First-principles data

Q: What does HSE give for Rb2TeSeS4 in P1 (remark: doubtful: it includes the strain energy of another functional's geometry)?
A: The enthalpy of mixing ΔH_mix from the P1 end members RbSeS2 and RbTeS2 is -18.23 meV/atom.